First-principles data

TiB2 (titanium diboride) [P6/mmm], In on the Ti site, rich limits from the elemental reference phases or the onset of spontaneous vacancy formation, neglecting secondary compound phases / PBEsol on r2SCAN geometries (remark: not checked against measurements; may not be converged with the cell's size) / solution energy of In under Ti-rich conditions, relative to bulk In 6.93 eV / solution energy of In under B-rich conditions, relative to bulk In 3.54 eV
WN (tungsten mononitride) [Pm-3m], In on the N site / optB86b-vdW on r2SCAN geometries (remark: not checked against measurements) / defect formation energy of dissolved In, chemical potentials set by bulk In and N2 5.70 eV
TaN [P-62m], Ge on N's site, rich limits set by the pure elements or spontaneous vacancies, ignoring other compounds / optB86b-vdW on r2SCAN geometries (remark: not checked against measurements; may not be converged with the cell's size) / solution energy of Ge under Ta-rich conditions, relative to bulk Ge 4.47 eV / solution energy of Ge under N-rich conditions, relative to bulk Ge 7.15 eV
Pd2Si (dipalladium silicide) [P-62m], V_Si–He complex, lowest-energy Si site, He with 9 Pd neighbours, incl. vacancy formation energy, μ(He) from He gas, μ(Si) from elemental Si / r2SCAN (remark: not checked against measurements) / dissolution energy neglecting zero-point vibrations 3.56 eV / solution energy E_sol including zero-point energy 3.63 eV
amorphous Al2O3, one triplet O2 molecule, at one cell's lowest site, centred 1.65 Å from the nearest atom of the undisturbed glass, closest contact O to Al 2.55 Å / rev-vdW-DF2 on r2SCAN+rVV10 geometries (remark: not checked against measurements; a learned potential made the glass; bonds of the glass change; the search can miss sites where the gas takes an electron or reacts) / solution energy (relative to the free gas, negative if bound) 0.75 eV
GeSe2 with an amorphous structure, one triplet O2 molecule, lowest-energy site in one cell, centered 3.32 Å from the nearest atom of the pristine glass, shortest contact O–Se 3.17 Å / r2SCAN+rVV10 (remark: not checked against measurements; a learned potential made the glass; the search can miss sites where the gas takes an electron or reacts) / solution energy (relative to the free gas, negative if bound) -0.23 eV / E_sol(with ZPE) − E_sol(without ZPE) 0.02 eV
HfN (hafnium mononitride) [Fm-3m], Ge on the Hf site, rich limits from the elemental reference phases or the onset of spontaneous vacancy formation, neglecting secondary compound phases / RPBE on r2SCAN geometries (remark: not checked against measurements) / solution energy of Ge under Hf-rich conditions, relative to bulk Ge 4.39 eV / solution energy of Ge under N-rich conditions, relative to bulk Ge 3.62 eV
MoSi2 (moly disilicide) [I4/mmm], Y on the Mo site / RPBE on r2SCAN geometries (remark: not checked against measurements; may not be converged with the cell's size) / dissolution energy of Y with elemental bulk Y and Mo as reference states 3.37 eV
excess Zn atom in non-crystalline La2Si2O7, q = +2, midgap Fermi level, mean over the most stable site in each supercell / PBEsol on r2SCAN geometries (remark: not checked against measurements; a learned potential made the glass) / insertion energy relative to bulk Zn -0.42 eV / solution energy relative to an isolated Zn atom -2.00 eV
Mo3Al intermetallic [Pm-3n], Sn on the Al site / PBEsol on r2SCAN geometries (remark: not checked against measurements) / dissolution energy of Sn with elemental bulk Sn and Al as reference states 1.08 eV
extra lanthanum atom in compacted amorphous SiO2, q = +1, midgap Fermi level, mean over the most stable site in each supercell / HSE06 on r2SCAN geometries (remark: not checked against measurements; the glass is a bond-switching model) / solution energy relative to an isolated La atom -5.74 eV
Ta3N5 with an amorphous structure, one He atom, lowest-energy site in one cell, centered 2.82 Å from the nearest atom of the pristine glass, shortest contact He–N 2.84 Å / r2SCAN+rVV10 (remark: not checked against measurements; a learned potential made the glass) / solution energy (relative to the free gas, negative if bound) -0.01 eV / E_sol(with ZPE) − E_sol(without ZPE) 0.03 eV
Ru2Al3 intermetallic [I4/mmm], Bi on the Al site, most favorable crystallographically distinct site, rich conditions limited only by the pure elements or spontaneous vacancies, no other intermetallics or compounds included / PBEsol on r2SCAN geometries (remark: not checked against measurements) / solution energy of Bi under Ru-rich conditions, relative to bulk Bi 1.57 eV / solution energy of Bi under Al-rich conditions, relative to bulk Bi 2.68 eV
WC (tungsten monocarbide) [P-6m2], V_C–Br complex, Br with 6 W and 8 C neighbors, incl. vacancy formation, μ_Br from HBr with H2 released, μ_C from pure C / RPBE on rescaled r2SCAN geometries (remark: not checked against measurements) / dissolution energy neglecting zero-point vibrations 6.68 eV / zero-point-corrected dissolution energy (zero-point term from r²SCAN) 6.71 eV
Ta5N6 [P63/mcm], interstitial Sn / optB86b-vdW on r2SCAN geometries (remark: not checked against measurements; it pushes an atom of Ta off its site) / heat of solution of Sn from bulk tin 5.78 eV
additional Ba atom in porous low-k organosilicate (SiCOH) containing two CH3 groups for every three Si, in the 0 charge state, mean over the most stable site of each cell / r2SCAN (remark: not checked against measurements; the glass is a bond-switching model) / insertion energy relative to bulk Ba -0.15 eV / solution energy relative to an isolated Ba atom -2.16 eV
TiSi2O6 with an amorphous structure, one N2 molecule, lowest-energy site in one cell, centered 3.07 Å from the nearest atom of the pristine glass, shortest contact N–O 2.94 Å / PBE0-D3(BJ) on r2SCAN+rVV10 geometries (remark: not checked against measurements; a learned potential made the glass) / solution energy (relative to the free gas, negative if bound) -0.30 eV
RhAl (rhodium aluminide) [Pm-3m], Ni on the Rh site, rich limits from the elemental reference phases or the onset of spontaneous vacancy formation, neglecting secondary compound phases / optB86b-vdW on r2SCAN geometries (remark: not checked against measurements) / solution energy of Ni under Rh-rich conditions, relative to bulk Ni 1.03 eV / solution energy of Ni under Al-rich conditions, relative to bulk Ni -0.70 eV
CoSi2 (cobalt disilicide) [Fm-3m], Ir on the Si site, rich limits from the elemental reference phases or the onset of spontaneous vacancy formation, neglecting secondary compound phases / RPBE on r2SCAN geometries (remark: not checked against measurements) / solution energy of Ir under Co-rich conditions, relative to bulk Ir 0.08 eV / solution energy of Ir under Si-rich conditions, relative to bulk Ir 0.70 eV
Nb4N3 (niobium nitride) [I4/mmm], Li on the Nb site, energetically preferred site among the inequivalent ones / optB86b-vdW on r2SCAN geometries (remark: not checked against measurements) / dissolution energy of Li with elemental bulk Li and Nb as reference states 0.27 eV
VN (vanadium mononitride) [P-6m2], Mo at an interstitial site / r2SCAN (remark: not checked against measurements; it pushes an atom of V off its site) / heat of solution of Mo from bulk molybdenum 10.72 eV
MoP (molybdenum monophosphide) [P-6m2], La on the Mo site, rich limits from the elemental reference phases or the onset of spontaneous vacancy formation, neglecting secondary compound phases / r2SCAN (remark: not checked against measurements) / solution energy of La under Mo-rich conditions, relative to bulk La 2.77 eV / solution energy of La under P-rich conditions, relative to bulk La 1.35 eV
TiSi2 [Cmcm], interstitial Ta / RPBE on r2SCAN geometries (remark: not checked against measurements; it pushes an atom of Ti off its site) / heat of solution of Ta from bulk tantalum 4.34 eV
excess Ge atom in non-crystalline AlN, q = +2, midgap Fermi level, mean over the most stable site in each supercell / DD-PBE0 on r2SCAN geometries (remark: not checked against measurements; a learned potential made the glass) / solution energy relative to an isolated Ge atom -1.88 eV
V2AlC [P63/mmc], interstitial Zn / r2SCAN (remark: not checked against measurements) / heat of solution of Zn from bulk zinc 2.80 eV
Ti2AlN (titanium aluminum nitride) [P6_3/mmc], V_Al–O complex, relative to the defect-free crystal, O adjacent to 3 Ti, H2O as O source and H2 as by-product, pure Al as reservoir for the removed Al / r2SCAN (remark: not checked against measurements) / dissolution energy neglecting zero-point vibrations 1.31 eV / solution energy E_sol including zero-point energy 1.08 eV
an extra Y atom in hydrogenated amorphous silicon carbide (SiC:H) with 42% H, charge +3, Fermi level at mid-gap, mean over cells' lowest sites / PBEsol on r2SCAN geometries (remark: not checked against measurements; the glass is a bond-switching model; the glass settled further in some cells) / insertion energy relative to bulk Y 3.57 eV / solution energy relative to an isolated Y atom -1.04 eV
Ti3SiC2 (titanium silicocarbide) [P6_3/mmc], Nb on the Ti site, energetically preferred site among the inequivalent ones / optB86b-vdW on r2SCAN geometries (remark: not checked against measurements) / dissolution energy of Nb with elemental bulk Nb and Ti as reference states 0.38 eV
PtAl2 (platinum dialuminide) [Fm-3m], Bi on the Al site / RPBE on r2SCAN geometries (remark: not checked against measurements) / dissolution energy of Bi with elemental bulk Bi and Al as reference states 1.85 eV
an extra Y atom in amorphous Si2N2O, charge +3, Fermi level at mid-gap, mean over cells' lowest sites / r2SCAN (remark: not checked against measurements; a learned potential made the glass; the guest binds to a flaw of the glass in some cells) / insertion energy relative to bulk Y 0.13 eV / solution energy relative to an isolated Y atom -3.98 eV
OsAl [Pm-3m], Rh on Al's site / RPBE on r2SCAN geometries (remark: not checked against measurements) / dissolution energy of Rh with elemental bulk Rh and Al as reference states 1.86 eV
additional W atom in porous low-k organosilicate (SiCOH) containing two CH3 groups for every three Si, q = +1, midgap Fermi level, mean over the most stable site in each supercell / PBEsol on r2SCAN geometries (remark: not checked against measurements; the glass is a bond-switching model) / insertion energy relative to bulk W 6.03 eV / solution energy relative to an isolated W atom -3.12 eV